Task: estimate the PBE+D3 result for Te4Se5 (P1) (P1 order with 44% unlike pairs) (remark: doubtful: it includes the strain energy of another functional's geometry).
Answer: energy measured from that of the P1 ordering with an unlike-pair fraction of 89% 24.96 meV per atom